Computed values

TiTa₂Nb₂N₅ (C2/m), (001) biaxial strain, ε = -0.5% / PBE / cell volume per atom 10.5 Å³/atom
MnGe₂ (I4/mcm) / PBE / cell volume per atom 14.8 Å³/atom
BaMn₂Bi₂ (I4/mmm), (100) biaxial strain, ε = +1.2% / SevenNet-l3i5 (machine-learned potential) / cell volume per atom 29.7 Å³/atom
Li₄Ti₃V₂O₁₂ (P3̄) / PBE+U / cell volume per atom 10.2 Å³/atom